DFT results

- PPtRu, (110) thin film, t ≈ 8 Å, outermost Pt atoms replaced with Ir: v2-sregTM work function φ 4.92 eV
- orthorhombic Co2Mn(001) in Cmcm, d_slab = 7.8 Å: MEAM (force field) surface energy γ 1.72 J/m^2
- TaVRuAl in F-43m: PET-OMat-S (machine-learned potential) G_H 94.68 GPa, aggregate Young's modulus Y (VRH) 244.0 GPa, c11 293.8 GPa, c12 141.3 GPa, c44 109.4 GPa, polycrystalline Poisson's ratio ν (Hill average) 0.288
- tetragonal ordered CdS0.2Se0.8(100) in I-4, d_slab = 14.3 Å: vdW-DF2 CBM depth below vacuum 5.20 eV
- orthorhombic Cd8S5SeTe2 in Pmm2: HSE theoretical bandgap 1.40 eV
- trigonal Sb2VZr6 in P31m, substitutional Pb on the Sb site (Pb_Sb), substituted fraction x = 1/6: PBEsol+DMFT maximum long-time d-shell magnetic moment in the paramagnetic phase 0.278 Bohr magnetons, instantaneous d-shell moment (maximum over sites) 1.928 Bohr magnetons
- monoclinic Rh5Sn(010) in C2/m, d_slab = 3.9 Å: r²SCAN surface energy γ 2.07 J/m^2
- hexagonal CScSeY(11-20) in P63mc, d_slab = 9.0 Å: SOGGA CBM depth below vacuum 3.66 eV
- trigonal SSb2Y3(10-10) in P-3m1, d_slab = 3.6 Å: GGA-PBEsol D(E) averaged from about 0.2 eV below to about 0.2 eV above E_F 1.075 states/eV per atom
- MgZn4S4Se in Imm2: MACE-MPA-0 (machine-learned potential) softest optical mode frequency at q = 0 (negative if unstable) 55.69 cm⁻¹
- InGa3Se3S in Pm, sheet, 1 layer: r²SCAN+D3(BJ) cleavage energy 0.26 J/m^2
- orthorhombic BGaInSb3 in Imm2: GGA-PBEsol heat of formation 0.23 eV/atom